Relaxed structures from a DFT study of these cases:
- the etch step (*N)2(*NH)SiCl + Cl2(g) → (*N)(*NH)SiCl2 + *NCl (Cl2 breaking the Si-N back bond (to *N)) on β-Si3N4(0001) with 6.0 Cl and 6.0 NH per nm²
- the etch step Cl2(g) → Cl (near the surface, with no covalent bond to it) + Cl (on the site's own Si), with the surface's Si-Cl parted, which frees Cl, where Cl isn't free, but shares its unpaired electron with Cl, 2.6 Å away (the first reaction of Cl2 near the Si-N back bond (to *N) of (*N)2(*NH)SiCl) on β-Si3N4(0001) with 6.0 Cl and 6.0 NH per nm²

They can include metastable forms and reference structures, such as a clean host or a free molecule. Learned potentials proposed many of the starting structures, and made any amorphous part.

A slab (Cl11H27N60Si45), relaxed in r2SCAN+rVV10 with the first 60 atoms held:
143
Lattice="13.1581 0 0 -6.5791 11.3953 0 0 0 25" pbc="T T F"
H 10.907 0.976 6
H 6.859 1.361 6
H 1.971 1.461 6
H 4.328 4.775 6
H 0.28 5.159 6
H 8.55 5.26 6
H -2.251 8.573 6
H 6.859 8.958 6
H 1.971 9.058 6
H 4.546 1.866 6.36
H -0.657 2.727 6.36
H 9.269 3.005 6.359
H -2.033 5.664 6.36
H 5.922 6.525 6.36
H 2.689 6.803 6.359
H 4.546 9.463 6.36
H -0.657 10.323 6.36
H -3.89 10.602 6.359
N 8.772 0 7.197
Si 10.487 0.212 7.197
Si 7.731 1.379 7.197
Si 1.52 2.207 7.197
N -0.203 2.392 7.197
N 4.609 2.426 7.197
N 8.752 2.779 7.197
N 2.193 3.798 7.197
Si 3.908 4.011 7.197
Si 1.152 5.177 7.197
Si 8.099 6.006 7.197
N -1.97 6.225 7.197
N 6.376 6.191 7.197
N 2.173 6.577 7.197
N -4.386 7.597 7.197
Si -2.672 7.809 7.197
Si 7.731 8.975 7.197
Si 1.52 9.804 7.197
N -0.203 9.989 7.197
N 4.609 10.023 7.197
N -4.406 10.375 7.197
N 4.386 0 8.649
N 10.985 1.02 8.649
N 1.97 1.372 8.649
N 6.783 1.406 8.649
Si 5.059 1.591 8.649
Si -1.152 2.42 8.649
Si 9.251 3.586 8.649
N -2.193 3.799 8.649
N 4.406 4.818 8.649
N 0.203 5.205 8.649
N 8.549 5.171 8.649
Si -1.52 5.389 8.649
Si 5.427 6.218 8.649
Si 2.672 7.384 8.649
N 4.386 7.597 8.649
N -2.173 8.617 8.649
N 1.97 8.969 8.649
N 6.782 9.003 8.649
Si 5.059 9.188 8.649
Si -1.152 10.017 8.649
Si -3.908 11.183 8.649
N 8.772 0 10.103
Si 10.489 0.206 10.098
Si 7.735 1.384 10.098
Si 1.512 2.209 10.099
N -0.215 2.389 10.1
N 4.617 2.419 10.097
N 8.755 2.79 10.097
N 2.193 3.798 10.106
Si 3.91 4.004 10.098
Si 1.157 5.182 10.097
Si 8.092 6.007 10.098
N -1.962 6.216 10.097
N 6.365 6.185 10.098
N 2.177 6.587 10.096
N -4.386 7.596 10.104
Si -2.67 7.802 10.098
Si 7.736 8.98 10.098
Si 1.512 9.807 10.097
N -0.215 9.986 10.097
N 4.617 10.016 10.096
N -4.404 10.387 10.097
N 6.784 1.39 11.549
N -2.19 8.622 11.55
N 1.983 8.979 11.548
N 6.786 8.986 11.55
N 4.385 0.001 11.647
N 10.968 1.024 11.551
N 1.981 1.385 11.552
Si 5.068 1.588 11.557
Si -1.161 2.412 11.562
Si 9.248 3.595 11.558
N -2.194 3.798 11.649
N 4.389 4.823 11.552
N 0.206 5.19 11.551
N 8.561 5.181 11.551
Si -1.512 5.385 11.557
Si 5.42 6.209 11.558
Si 2.674 7.396 11.552
N 4.389 7.596 11.643
Si 5.071 9.183 11.555
Si -1.161 10.01 11.557
Si -3.91 11.194 11.557
N -0.143 2.395 12.93
N 4.576 2.481 12.921
N 8.721 2.721 12.922
N 6.438 6.187 12.924
N -2.006 6.277 12.919
N 2.154 6.522 12.915
N -0.143 9.985 12.921
N 4.575 10.072 12.919
N -4.436 10.319 12.92
Si 10.461 0.215 12.991
Si 7.733 1.353 12.992
Si 1.536 2.22 12.997
Si 3.885 4.019 12.995
Si 1.162 5.16 12.987
Si 8.117 6.019 12.994
Si -2.695 7.818 12.992
Si 7.734 8.952 12.993
Si 1.535 9.816 12.991
N 2.189 3.799 13.07
N 8.77 7.596 13.061
N 2.189 11.392 13.054
H 4.571 1.95 13.783
H -0.605 2.623 13.803
H 9.185 2.978 13.784
H -2.034 5.741 13.777
H 5.981 6.455 13.787
H 2.608 6.788 13.78
H 4.579 9.547 13.784
H -0.599 10.25 13.785
H -3.978 10.583 13.783
Cl 10.958 1.082 14.794
Cl 2.061 1.338 14.79
Cl 6.721 1.346 14.794
Cl 4.385 4.897 14.8
Cl 8.639 5.143 14.794
Cl 0.152 5.236 14.797
Cl -2.193 8.695 14.796
Cl 2.046 8.942 14.794
Cl 6.722 8.95 14.796
Cl -0.32 3.1 16.957
Cl -0.694 1.549 18.158

A slab (Cl11H27N60Si45), relaxed in r2SCAN+rVV10 with the first 60 atoms held:
143
Lattice="13.1581 0 0 -6.5791 11.3953 0 0 0 25" pbc="T T F"
H 10.907 0.976 6
H 6.859 1.361 6
H 1.971 1.461 6
H 4.328 4.775 6
H 0.28 5.159 6
H 8.55 5.26 6
H -2.251 8.573 6
H 6.859 8.958 6
H 1.971 9.058 6
H 4.546 1.866 6.36
H -0.657 2.727 6.36
H 9.269 3.005 6.359
H -2.033 5.664 6.36
H 5.922 6.525 6.36
H 2.689 6.803 6.359
H 4.546 9.463 6.36
H -0.657 10.323 6.36
H -3.89 10.602 6.359
N 8.772 0 7.197
Si 10.487 0.212 7.197
Si 7.731 1.379 7.197
Si 1.52 2.207 7.197
N -0.203 2.392 7.197
N 4.609 2.426 7.197
N 8.752 2.779 7.197
N 2.193 3.798 7.197
Si 3.908 4.011 7.197
Si 1.152 5.177 7.197
Si 8.099 6.006 7.197
N -1.97 6.225 7.197
N 6.376 6.191 7.197
N 2.173 6.577 7.197
N -4.386 7.597 7.197
Si -2.672 7.809 7.197
Si 7.731 8.975 7.197
Si 1.52 9.804 7.197
N -0.203 9.989 7.197
N 4.609 10.023 7.197
N -4.406 10.375 7.197
N 4.386 0 8.649
N 10.985 1.02 8.649
N 1.97 1.372 8.649
N 6.783 1.406 8.649
Si 5.059 1.591 8.649
Si -1.152 2.42 8.649
Si 9.251 3.586 8.649
N -2.193 3.799 8.649
N 4.406 4.818 8.649
N 0.203 5.205 8.649
N 8.549 5.171 8.649
Si -1.52 5.389 8.649
Si 5.427 6.218 8.649
Si 2.672 7.384 8.649
N 4.386 7.597 8.649
N -2.173 8.617 8.649
N 1.97 8.969 8.649
N 6.782 9.003 8.649
Si 5.059 9.188 8.649
Si -1.152 10.017 8.649
Si -3.908 11.183 8.649
N 8.772 0 10.104
Si 10.489 0.206 10.099
Si 7.736 1.384 10.098
Si 1.512 2.209 10.099
N -0.215 2.389 10.1
N 4.617 2.419 10.097
N 8.755 2.789 10.097
N 2.193 3.798 10.107
Si 3.909 4.004 10.098
Si 1.157 5.182 10.098
Si 8.092 6.007 10.098
N -1.961 6.216 10.097
N 6.365 6.185 10.097
N 2.176 6.587 10.096
N -4.386 7.596 10.105
Si -2.669 7.802 10.098
Si 7.736 8.98 10.098
Si 1.512 9.806 10.098
N -0.215 9.986 10.097
N 4.618 10.016 10.097
N -4.404 10.387 10.097
N 6.785 1.39 11.55
N 1.982 8.979 11.549
N 6.786 8.985 11.549
N 4.385 0 11.648
N 10.969 1.024 11.553
N 1.982 1.384 11.551
Si 5.069 1.588 11.557
Si -1.159 2.412 11.563
Si 9.248 3.595 11.558
N -2.193 3.797 11.65
N 4.388 4.823 11.551
N 0.207 5.19 11.551
N 8.561 5.18 11.55
Si -1.511 5.385 11.557
Si 5.419 6.21 11.557
Si 2.673 7.396 11.552
N 4.388 7.597 11.643
N -2.189 8.621 11.55
Si 5.07 9.184 11.555
Si -1.161 10.01 11.557
Si -3.91 11.193 11.557
N -0.141 2.393 12.931
N 4.576 2.482 12.921
N 8.722 2.722 12.922
N 6.436 6.189 12.922
N -2.008 6.276 12.92
N 2.154 6.521 12.915
N -0.142 9.986 12.921
N 4.575 10.073 12.92
N -4.435 10.317 12.918
Si 10.462 0.217 12.993
Si 7.734 1.354 12.992
Si 1.539 2.22 12.996
Si 3.885 4.02 12.995
Si 1.161 5.16 12.988
Si 8.115 6.018 12.993
Si -2.696 7.817 12.992
Si 7.734 8.951 12.992
Si 1.536 9.817 12.991
N 2.189 3.799 13.072
N 8.77 7.595 13.061
N 2.19 11.393 13.057
H 4.565 1.949 13.781
H -0.601 2.629 13.803
H 9.184 2.98 13.784
H -2.038 5.739 13.777
H 5.98 6.455 13.785
H 2.608 6.787 13.78
H 4.574 9.545 13.783
H -0.598 10.253 13.785
H -3.978 10.581 13.782
Cl 10.962 1.088 14.796
Cl 2.075 1.33 14.783
Cl 6.72 1.348 14.794
Cl 4.387 4.897 14.799
Cl 8.628 5.143 14.795
Cl 0.149 5.229 14.797
Cl -2.193 8.695 14.796
Cl 2.047 8.941 14.794
Cl 6.721 8.949 14.794
Cl -0.157 3.028 16.979
Cl -0.376 1.371 18.075

A slab (Cl11H27N60Si45), relaxed in r2SCAN+rVV10 with the first 60 atoms held:
143
Lattice="13.1581 0 0 -6.5791 11.3953 0 0 0 25" pbc="T T F"
H 10.907 0.976 6
H 6.859 1.361 6
H 1.971 1.461 6
H 4.328 4.775 6
H 0.28 5.159 6
H 8.55 5.26 6
H -2.251 8.573 6
H 6.859 8.958 6
H 1.971 9.058 6
H 4.546 1.866 6.36
H -0.657 2.727 6.36
H 9.269 3.005 6.359
H -2.033 5.664 6.36
H 5.922 6.525 6.36
H 2.689 6.803 6.359
H 4.546 9.463 6.36
H -0.657 10.323 6.36
H -3.89 10.602 6.359
N 8.772 0 7.197
Si 10.487 0.212 7.197
Si 7.731 1.379 7.197
Si 1.52 2.207 7.197
N -0.203 2.392 7.197
N 4.609 2.426 7.197
N 8.752 2.779 7.197
N 2.193 3.798 7.197
Si 3.908 4.011 7.197
Si 1.152 5.177 7.197
Si 8.099 6.006 7.197
N -1.97 6.225 7.197
N 6.376 6.191 7.197
N 2.173 6.577 7.197
N -4.386 7.597 7.197
Si -2.672 7.809 7.197
Si 7.731 8.975 7.197
Si 1.52 9.804 7.197
N -0.203 9.989 7.197
N 4.609 10.023 7.197
N -4.406 10.375 7.197
N 4.386 0 8.649
N 10.985 1.02 8.649
N 1.97 1.372 8.649
N 6.783 1.406 8.649
Si 5.059 1.591 8.649
Si -1.152 2.42 8.649
Si 9.251 3.586 8.649
N -2.193 3.799 8.649
N 4.406 4.818 8.649
N 0.203 5.205 8.649
N 8.549 5.171 8.649
Si -1.52 5.389 8.649
Si 5.427 6.218 8.649
Si 2.672 7.384 8.649
N 4.386 7.597 8.649
N -2.173 8.617 8.649
N 1.97 8.969 8.649
N 6.782 9.003 8.649
Si 5.059 9.188 8.649
Si -1.152 10.017 8.649
Si -3.908 11.183 8.649
N 8.769 0.01 10.108
Si 10.485 0.231 10.113
Si 7.728 1.392 10.1
Si 1.495 2.218 10.093
N 4.591 2.409 10.091
N -0.219 2.473 10.117
N 8.747 2.788 10.09
Si 3.907 4.006 10.116
Si 1.15 5.19 10.115
Si 8.079 5.98 10.107
N 6.35 6.148 10.108
N -1.963 6.217 10.083
N 2.189 6.581 10.084
N 8.775 7.561 10.109
Si -2.67 7.793 10.09
Si 7.749 8.941 10.088
Si 1.521 9.814 10.091
N -0.204 9.981 10.092
N 4.63 10.036 10.097
N -4.339 10.304 10.066
N 2.191 3.79 10.171
N 1.855 1.208 11.504
Si -1.521 5.396 11.542
Si 2.712 7.418 11.512
N -2.163 8.589 11.547
N 6.807 8.922 11.548
N 1.998 8.987 11.535
Si 5.094 9.177 11.537
Si -3.816 11.084 11.527
N 10.902 1.099 11.575
N 6.771 1.428 11.553
Si 5.055 1.602 11.558
Si -1.147 2.465 11.62
Si 9.245 3.584 11.55
N 10.946 3.822 11.598
N 4.34 4.8 11.599
N 8.528 5.15 11.557
N 0.208 5.275 11.571
Si 5.402 6.18 11.575
N 4.417 7.601 11.603
Si -1.133 9.977 11.554
N -2.146 11.386 11.629
Cl 0.333 0.398 11.857
N 4.4 2.444 12.881
N 8.732 2.714 12.926
N -2.07 6.238 12.901
N 6.418 6.169 12.939
N 2.284 6.533 12.869
N -0.134 9.947 12.927
N -4.254 10.148 12.872
N 4.593 10.103 12.88
Si 10.424 0.228 12.992
Si 7.716 1.365 12.996
Si 3.756 4 13.048
Si 1.118 5.341 13.042
Si 8.093 5.97 13.008
Si -2.708 7.793 12.989
Si 7.768 8.894 12.981
Si 1.546 9.803 12.99
N 2.16 11.392 13.05
N 8.766 7.53 13.088
N -0.373 2.748 13.175
N 2.041 3.907 13.374
H 4.194 1.828 13.659
H -2.131 5.685 13.746
H 2.734 6.815 13.73
H -3.74 10.356 13.716
H -1.147 2.915 13.815
H 9.14 3.016 13.801
H 5.949 6.369 13.813
H 4.705 9.626 13.767
H -0.592 10.213 13.789
Si 1.049 2.737 14.131
Cl 2.156 1.097 14.701
Cl 0.148 5.937 14.747
Cl 10.93 0.978 14.843
Cl 6.647 1.383 14.752
Cl 4.454 4.817 14.828
Cl 8.588 5.095 14.819
Cl -2.181 8.65 14.803
Cl 2.108 8.945 14.778
Cl 6.75 9.017 14.774
Cl 0.339 3.127 16.033

A slab (Cl9H27N60Si45), relaxed in r2SCAN+rVV10 with the first 60 atoms held:
141
Lattice="13.1581 0 0 -6.5791 11.3953 0 0 0 27.5" pbc="T T F"
H 10.907 0.976 6
H 6.859 1.361 6
H 1.971 1.461 6
H 4.328 4.775 6
H 0.28 5.159 6
H 8.55 5.26 6
H -2.251 8.573 6
H 6.859 8.958 6
H 1.971 9.058 6
H 4.546 1.866 6.36
H -0.657 2.727 6.36
H 9.269 3.005 6.359
H -2.033 5.664 6.36
H 5.922 6.525 6.36
H 2.689 6.803 6.359
H 4.546 9.463 6.36
H -0.657 10.323 6.36
H -3.89 10.602 6.359
N 8.772 0 7.197
Si 10.487 0.212 7.197
Si 7.731 1.379 7.197
Si 1.52 2.207 7.197
N -0.203 2.392 7.197
N 4.609 2.426 7.197
N 8.752 2.779 7.197
N 2.193 3.798 7.197
Si 3.908 4.011 7.197
Si 1.152 5.177 7.197
Si 8.099 6.006 7.197
N -1.97 6.225 7.197
N 6.376 6.191 7.197
N 2.173 6.577 7.197
N -4.386 7.597 7.197
Si -2.672 7.809 7.197
Si 7.731 8.975 7.197
Si 1.52 9.804 7.197
N -0.203 9.989 7.197
N 4.609 10.023 7.197
N -4.406 10.375 7.197
N 4.386 0 8.649
N 10.985 1.02 8.649
N 1.97 1.372 8.649
N 6.783 1.406 8.649
Si 5.059 1.591 8.649
Si -1.152 2.42 8.649
Si 9.251 3.586 8.649
N -2.193 3.799 8.649
N 4.406 4.818 8.649
N 0.203 5.205 8.649
N 8.549 5.171 8.649
Si -1.52 5.389 8.649
Si 5.427 6.218 8.649
Si 2.672 7.384 8.649
N 4.386 7.597 8.649
N -2.173 8.617 8.649
N 1.97 8.969 8.649
N 6.782 9.003 8.649
Si 5.059 9.188 8.649
Si -1.152 10.017 8.649
Si -3.908 11.183 8.649
N 8.772 0 10.105
Si 10.489 0.206 10.098
Si 7.736 1.384 10.098
Si 1.513 2.209 10.098
N -0.214 2.389 10.097
N 4.618 2.419 10.097
N 8.754 2.79 10.097
N 2.193 3.798 10.105
Si 3.91 4.004 10.098
Si 1.157 5.182 10.098
Si 8.092 6.008 10.098
N -1.961 6.217 10.097
N 6.365 6.186 10.097
N 2.176 6.588 10.097
N -4.386 7.597 10.105
Si -2.67 7.802 10.098
Si 7.736 8.981 10.098
Si 1.513 9.806 10.098
N -0.214 9.986 10.097
N 4.617 10.015 10.097
N -4.403 10.386 10.097
N 10.968 1.026 11.55
N 1.983 1.384 11.55
N -2.19 8.623 11.55
N 1.984 8.98 11.55
N 6.785 8.986 11.55
N 4.386 0 11.648
N 6.786 1.389 11.55
Si 5.069 1.588 11.557
Si -1.16 2.413 11.557
Si 9.249 3.596 11.557
N -2.193 3.798 11.648
N 4.389 4.824 11.55
N 0.207 5.187 11.55
N 8.563 5.182 11.55
Si -1.51 5.386 11.557
Si 5.419 6.211 11.557
Si 2.67 7.395 11.557
N 4.386 7.597 11.648
Si 5.069 9.184 11.557
Si -1.16 10.01 11.557
Si -3.909 11.193 11.557
N -0.141 2.392 12.921
N 4.579 2.481 12.922
N 8.72 2.725 12.921
N 6.438 6.19 12.922
N -2.001 6.279 12.921
N 2.142 6.523 12.922
N -0.141 9.988 12.922
N 4.579 10.078 12.921
N -4.438 10.322 12.921
Si 10.465 0.221 12.992
Si 7.735 1.355 12.992
Si 1.538 2.222 12.992
Si 3.886 4.019 12.992
Si 1.156 5.154 12.992
Si 8.117 6.021 12.992
Si -2.693 7.818 12.992
Si 7.735 8.953 12.992
Si 1.538 9.819 12.992
N 8.772 0 13.059
N 2.193 3.798 13.06
N -4.386 7.597 13.059
H 4.578 1.953 13.785
H -0.598 2.657 13.785
H 9.176 2.99 13.785
H -1.999 5.752 13.785
H 5.982 6.454 13.785
H 2.6 6.786 13.785
H 4.579 9.55 13.785
H -0.598 10.251 13.785
H -3.981 10.585 13.785
Cl 10.966 1.1 14.796
Cl 2.049 1.349 14.796
Cl 6.723 1.35 14.796
Cl 4.387 4.898 14.796
Cl 0.143 5.148 14.796
Cl 8.628 5.147 14.796
Cl -2.192 8.697 14.796
Cl 2.049 8.945 14.796
Cl 6.723 8.947 14.796

A slab (Cl11H27N60Si45), relaxed in r2SCAN+rVV10 with the first 60 atoms held:
143
Lattice="13.1581 0 0 -6.5791 11.3953 0 0 0 27.5" pbc="T T F"
H 10.907 0.976 6
H 6.859 1.361 6
H 1.971 1.461 6
H 4.328 4.775 6
H 0.28 5.159 6
H 8.55 5.26 6
H -2.251 8.573 6
H 6.859 8.958 6
H 1.971 9.058 6
H 4.546 1.866 6.36
H -0.657 2.727 6.36
H 9.269 3.005 6.359
H -2.033 5.664 6.36
H 5.922 6.525 6.36
H 2.689 6.803 6.359
H 4.546 9.463 6.36
H -0.657 10.323 6.36
H -3.89 10.602 6.359
N 8.772 0 7.197
Si 10.487 0.212 7.197
Si 7.731 1.379 7.197
Si 1.52 2.207 7.197
N -0.203 2.392 7.197
N 4.609 2.426 7.197
N 8.752 2.779 7.197
N 2.193 3.798 7.197
Si 3.908 4.011 7.197
Si 1.152 5.177 7.197
Si 8.099 6.006 7.197
N -1.97 6.225 7.197
N 6.376 6.191 7.197
N 2.173 6.577 7.197
N -4.386 7.597 7.197
Si -2.672 7.809 7.197
Si 7.731 8.975 7.197
Si 1.52 9.804 7.197
N -0.203 9.989 7.197
N 4.609 10.023 7.197
N -4.406 10.375 7.197
N 4.386 0 8.649
N 10.985 1.02 8.649
N 1.97 1.372 8.649
N 6.783 1.406 8.649
Si 5.059 1.591 8.649
Si -1.152 2.42 8.649
Si 9.251 3.586 8.649
N -2.193 3.799 8.649
N 4.406 4.818 8.649
N 0.203 5.205 8.649
N 8.549 5.171 8.649
Si -1.52 5.389 8.649
Si 5.427 6.218 8.649
Si 2.672 7.384 8.649
N 4.386 7.597 8.649
N -2.173 8.617 8.649
N 1.97 8.969 8.649
N 6.782 9.003 8.649
Si 5.059 9.188 8.649
Si -1.152 10.017 8.649
Si -3.908 11.183 8.649
N 8.772 0.001 10.104
Si 10.489 0.206 10.098
Si 7.736 1.384 10.098
Si 1.512 2.209 10.098
N -0.214 2.39 10.098
N 4.617 2.418 10.098
N 8.755 2.79 10.098
N 2.193 3.798 10.105
Si 3.909 4.004 10.098
Si 1.157 5.182 10.098
Si 8.092 6.007 10.098
N -1.963 6.216 10.098
N 6.365 6.187 10.097
N 2.177 6.587 10.096
N -4.386 7.597 10.105
Si -2.67 7.802 10.098
Si 7.736 8.981 10.098
Si 1.513 9.807 10.098
N -0.215 9.987 10.098
N 4.617 10.015 10.097
N -4.402 10.386 10.098
N 4.39 4.823 11.55
N 1.983 8.98 11.549
N 6.786 8.987 11.55
N 4.386 0 11.648
N 10.969 1.025 11.55
N 1.982 1.384 11.552
N 6.786 1.391 11.551
Si 5.07 1.588 11.558
Si -1.16 2.413 11.559
Si 9.249 3.596 11.558
N -2.193 3.798 11.647
N 0.207 5.19 11.55
N 8.561 5.182 11.551
Si -1.509 5.385 11.558
Si 5.418 6.211 11.555
Si 2.671 7.396 11.554
N 4.387 7.597 11.642
N -2.19 8.622 11.551
Si 5.07 9.184 11.555
Si -1.16 10.01 11.557
Si -3.909 11.194 11.558
N -0.142 2.394 12.925
N 4.579 2.481 12.922
N 8.723 2.725 12.924
N 6.435 6.193 12.92
N -2.005 6.276 12.923
N 2.149 6.523 12.918
N -0.141 9.987 12.922
N 4.577 10.073 12.919
N -4.437 10.322 12.922
Si 10.465 0.217 12.991
Si 7.736 1.356 12.993
Si 1.536 2.224 12.993
Si 3.886 4.019 12.992
Si 1.159 5.158 12.991
Si 8.113 6.023 12.99
Si -2.694 7.816 12.993
Si 7.734 8.954 12.993
Si 1.538 9.818 12.991
N 8.772 -0.001 13.057
N 2.193 3.799 13.059
N -4.387 7.597 13.061
H 4.584 1.954 13.787
H -0.599 2.659 13.789
H 9.189 2.982 13.786
H -1.994 5.751 13.789
H 5.978 6.457 13.783
H 2.601 6.791 13.783
H 4.583 9.548 13.784
H -0.598 10.25 13.786
H -3.978 10.585 13.786
Cl 10.97 1.086 14.793
Cl 2.047 1.35 14.799
Cl 6.725 1.35 14.798
Cl 4.388 4.897 14.796
Cl 8.605 5.147 14.8
Cl 0.152 5.166 14.792
Cl -2.191 8.695 14.796
Cl 2.047 8.944 14.795
Cl 6.722 8.949 14.797
Cl 10.879 3.885 17.079
Cl -0.634 2.839 17.489

A slab (Cl11H27N60Si45), relaxed in r2SCAN+rVV10 with the first 60 atoms held:
143
Lattice="13.1581 0 0 -6.5791 11.3953 0 0 0 27.5" pbc="T T F"
H 10.907 0.976 6
H 6.859 1.361 6
H 1.971 1.461 6
H 4.328 4.775 6
H 0.28 5.159 6
H 8.55 5.26 6
H -2.251 8.573 6
H 6.859 8.958 6
H 1.971 9.058 6
H 4.546 1.866 6.36
H -0.657 2.727 6.36
H 9.269 3.005 6.359
H -2.033 5.664 6.36
H 5.922 6.525 6.36
H 2.689 6.803 6.359
H 4.546 9.463 6.36
H -0.657 10.323 6.36
H -3.89 10.602 6.359
N 8.772 0 7.197
Si 10.487 0.212 7.197
Si 7.731 1.379 7.197
Si 1.52 2.207 7.197
N -0.203 2.392 7.197
N 4.609 2.426 7.197
N 8.752 2.779 7.197
N 2.193 3.798 7.197
Si 3.908 4.011 7.197
Si 1.152 5.177 7.197
Si 8.099 6.006 7.197
N -1.97 6.225 7.197
N 6.376 6.191 7.197
N 2.173 6.577 7.197
N -4.386 7.597 7.197
Si -2.672 7.809 7.197
Si 7.731 8.975 7.197
Si 1.52 9.804 7.197
N -0.203 9.989 7.197
N 4.609 10.023 7.197
N -4.406 10.375 7.197
N 4.386 0 8.649
N 10.985 1.02 8.649
N 1.97 1.372 8.649
N 6.783 1.406 8.649
Si 5.059 1.591 8.649
Si -1.152 2.42 8.649
Si 9.251 3.586 8.649
N -2.193 3.799 8.649
N 4.406 4.818 8.649
N 0.203 5.205 8.649
N 8.549 5.171 8.649
Si -1.52 5.389 8.649
Si 5.427 6.218 8.649
Si 2.672 7.384 8.649
N 4.386 7.597 8.649
N -2.173 8.617 8.649
N 1.97 8.969 8.649
N 6.782 9.003 8.649
Si 5.059 9.188 8.649
Si -1.152 10.017 8.649
Si -3.908 11.183 8.649
N 8.772 0 10.105
Si 10.488 0.205 10.097
Si 7.736 1.384 10.098
Si 1.513 2.209 10.098
N -0.214 2.389 10.097
N 4.617 2.419 10.097
N 8.755 2.789 10.097
N 2.193 3.798 10.105
Si 3.91 4.004 10.098
Si 1.157 5.182 10.098
Si 8.092 6.007 10.098
N -1.963 6.216 10.097
N 6.365 6.188 10.097
N 2.177 6.588 10.098
N -4.386 7.597 10.103
Si -2.67 7.802 10.098
Si 7.736 8.98 10.098
Si 1.512 9.806 10.098
N -0.214 9.987 10.097
N 4.617 10.015 10.098
N -4.403 10.386 10.097
N 10.968 1.027 11.549
N 1.983 1.383 11.55
N 6.784 1.388 11.549
N 4.389 4.826 11.55
N 0.206 5.187 11.55
N 8.563 5.181 11.549
N -2.189 8.623 11.549
N 6.786 8.985 11.55
N 4.385 0 11.648
Si 5.068 1.588 11.556
Si -1.158 2.413 11.558
Si 9.249 3.596 11.557
N -2.193 3.798 11.649
Si -1.51 5.386 11.557
Si 5.42 6.212 11.558
Si 2.67 7.395 11.558
N 1.984 8.981 11.55
Si 5.07 9.186 11.559
Si -1.161 10.01 11.557
Si -3.91 11.192 11.558
N 4.386 7.599 11.651
N -0.14 2.387 12.924
N 4.579 2.482 12.921
N 8.718 2.725 12.92
N 6.439 6.188 12.921
N -1.999 6.279 12.922
N 2.14 6.524 12.922
N -0.142 9.987 12.922
N 4.583 10.083 12.926
N -4.439 10.321 12.922
Si 10.46 0.221 12.986
Si 7.731 1.356 12.992
Si 1.54 2.221 12.993
Si 3.886 4.02 12.992
Si 1.155 5.154 12.992
Si 8.118 6.02 12.992
Si -2.692 7.817 12.992
Si 7.734 8.95 12.993
Si 1.536 9.817 12.992
N 8.769 -0.001 13.057
N 2.193 3.798 13.058
N -4.385 7.596 13.057
H 4.572 1.952 13.783
H -0.592 2.668 13.784
H 9.164 2.997 13.786
H -2.001 5.751 13.785
H 5.984 6.456 13.785
H 2.599 6.785 13.785
H 4.573 9.552 13.787
H -0.6 10.25 13.786
H -3.986 10.588 13.787
Cl 10.937 1.131 14.791
Cl 2.06 1.349 14.793
Cl 6.722 1.349 14.795
Cl 4.386 4.9 14.795
Cl 0.143 5.144 14.795
Cl 8.631 5.147 14.795
Cl -2.193 8.697 14.795
Cl 2.053 8.947 14.795
Cl 6.721 8.934 14.792
Cl 12.692 0.174 17.243
Cl -5.707 11.098 18.646
